According to r²SCAN, TlMo6Se8 in R-3 has a net magnetization of 0.00 μ_B/atom.
At the r²SCAN level, W3ReSiP5 in Cm shows a net magnetization of 0.00 μ_B/atom.
At the r²SCAN level, Y3Rh2Cu2Zn4 in Immm shows a net magnetization of 0.00 μ_B/atom.
At the r²SCAN level, NaLuO2 in Fd-3m shows a net magnetization of 0.00 μ_B/atom.